hexagonal La2O3, O interstitial, charge 0, on the O site with 6 La at 2.73 Å, atom: O with 1 O at 1.46 Å and 4 La at 2.45 to 3.14 Å, part of the defect | r2SCAN | O Bader charge q (ground state): -0.76 e
non-crystalline HfO2 with 6.7 surface OH groups per square nanometer, HfCl4 adsorbed on a full inhibitor layer of butylphosphonic acid (bound by BuPO3H2 + OH* → PC4H10O3* + H2O; 3.3 per nm²), less one molecule per cell,, 1.19 nm² cell, gas at 10 Pa | transition-state theory on r2SCAN+rVV10 (remark: not checked against measurements; one patch of a glass that a learned potential made; with estimated vibrations) | log10 θ_eq of the intact molecule at 250 °C, neglecting reactions: 0.0
amorphous indium gallium zinc oxide with an atomic ratio of In:Ga:Zn = 5:1:6, O atom (neighbours Ga at 1.82 Å (which has 4 O), Zn at 1.90 Å (4 O), In at 2.16 Å (5 O); 2.71 Å from the defect) at interstitial H (charge -1; as H on metal; nearest metals Zn at 1.7 Å, Zn at 1.7 Å, Ga at 2.8 Å, Zn at 3.0 Å and In at 3.1 Å) | HSE06 on r2SCAN geometries (remark: such values missed their lab check; a learned potential made the glass; usually not the lowest form at this charge) | C_Q(¹⁷O): -4.83 MHz | asymmetry parameter η of the electric field gradient tensor: 0.87
amorphous In-Zn mixed oxide with a molar In-to-Zn ratio of 1:2, Zn atom (bonded to 5 O; 3.62 Å from the defect) at interstitial H (charge -1; as H on metal; nearest metals In at 1.9 Å, In at 1.9 Å, In at 3.1 Å, Zn at 3.1 Å and Zn at 3.2 Å) | HSE06 on r2SCAN geometries (remark: such values missed their lab check; a learned potential made the glass; usually not the lowest form at this charge) | ⁶⁷Zn quadrupole coupling constant (C_Q): 12.4 MHz
oxygen vacancy with incorporated hydrogen near the interface between amorphous HfO2 and the amorphous InGaZn4O7 beneath it, 0.2 Å into the amorphous HfO2 from interface 1 | r2SCAN (remark: one site in one model; the defect moves or rebonds away from this site; a lower structure may be missing; the passivant doesn't stay bonded at the defect; includes a wider rearrangement of the stack; not checked against measurements) | ΔE_pass relative to H2 molecules, E_F at mid-gap of a-InGaZn4O7 (negative = exothermic): -1.11 eV
two-atom system of uncharged Mn and Bi in free space, lowest electronic state found, spin-unrestricted | scalar-relativistic r2SCAN | net unpaired electron count at an internuclear distance of 1.4 Å: 6 | net unpaired electron count at an internuclear distance of 1.5 Å: 6 | net unpaired electron count at an internuclear distance of 1.6 Å: 6
a free-standing (01-12) film of 8 cation layers cut from α (corundum, R-3c) Al2O3, indexed on a 4.8 × 4.8 × 13.0 Å cell, with 1 H2O taken up on each face per 24 Å² cell | one-shot HSE06 on r2SCAN+rVV10 orbitals and geometries (remark: not checked against measurements; sensitive to the arrangement of H; the k-mesh can miss a band edge) | average ionization potential of the two surfaces: 7.44 eV | mean of the top- and bottom-surface EAs: 1.17 eV | calculated band gap (counting any surface states): 6.27 eV
low quartz (SiO2), vacancy-H pair (v_Si–H_i), charge 0, spin 1/2, about C1 symmetry, nucleus: Si with 4 O at 1.59 to 1.71 Å, 2.46 Å from the atom with the most spin | HSE06 | Voronoi spin population of the atom: 0.004 electrons | s-projected spin magnetization within the atom's PAW sphere: -0.001 electrons | d-orbital spin population in the atom's PAW sphere: 0.002 electrons
uncovered (0001) face of ruthenium, Si atom (in SiH; bonded to H, and to 3 Ru of the surface) of reacted SiH2 (split into SiH (on Ru) and H (on Ru)), coverage 0.99 per nm² | r2SCAN+rVV10 (remark: other products may be lower) | r(Si-H): 1.49 Å | smallest r(Si–Ru) to a substrate atom: 2.36 Å | maximum Si–Ru bond distance to the substrate: 2.37 Å | height relative to the topmost heavy atom of the surface before adsorption: 1.7 Å
amorphous Si3N4 with surface densities of 4.3 NH2 and 4.3 NH per nm², reaction [C4H7O2]* + Mo(CO)6 → [C4H7O2]Mo(CO)5* + CO at a full inhibitor layer of butanoic acid (bound by nPrCOOH + NH2* → C4H7O2* + NH3; 4.3 per nm²), 1.16 nm² cell, gas at 10 Pa | transition-state theory on optB88-vdW//r2SCAN+rVV10 (remark: not checked against measurements; its edge-sharing tetrahedra may be unusually reactive; one patch of a glass that a learned potential made; the slab has a lower form; with estimated vibrations) | log10 of the site-normalized net reaction rate in s⁻¹ at 150 °C, with competing channels neglected: -8.7 | log10 of the site-normalized net reaction rate in s⁻¹ at 250 °C, with competing channels neglected: -7.1 | log10 of the site-normalized net reaction rate in s⁻¹ at 350 °C, with competing channels neglected: -6.0
loss of one Cl atom from adsorbed SiH3Cl to the Cu(111) surface, leaving SiH3* and Cl* | harmonic transition-state theory on rev-vdW-DF2 (remark: this method missed its lab check on barriers) | 200 °C forward rate constant, log10(k/s⁻¹): 9.0 | 300 °C forward rate constant, log10(k/s⁻¹): 9.6 | 400 °C forward rate constant, log10(k/s⁻¹): 10.1 | log10(k_rev/s⁻¹) at 300 °C, per site at unit coverages: 4.9 | log10 of the reactive sticking probability at 300 °C: -3.1
adsorbed B2H6 on a bare monoclinic ZrO2 (-111) surface, coverage 0.75 per nm², intact | rev-vdW-DF2//r2SCAN+rVV10 (remark: not checked against measurements; at best metastable, as a reacted form is lower in r2SCAN+rVV10) | adsorption energy (negative if bound): -0.50 eV